- LaCrOSe2 [C2/m]: r2SCAN+rVV10 density of states N(E) averaged over approximately E_F ± 0.2 eV 0.072 states/eV per atom, spin polarization P close to the Fermi level 62.18 %, maximum site-projected spin moment 3.038 μ_B
- LaFeSi2 [Cmcm], (100) surface, 4.1 Å film: MACE-MPA-0 (machine-learned potential) surface energy γ 1.4 J/m2